formula & symmetry & system & method & E_vac − E_VBM [eV] \\
\hline
Bi2SrO6 & P-31m, no. 162 & (0001) surface plane & r²SCAN & 5.6 \\
Al2InP3 & Cc, no. 9 & (010) surface plane & r²SCAN & 5.8 \\
MgBi2Te4 & C2/m, no. 12 & (001) surface plane & r2SCAN+rVV10 & 5.1 \\
GaBe2PN4 & Pc, no. 7 & (010) surface plane & r²SCAN & 5.8 \\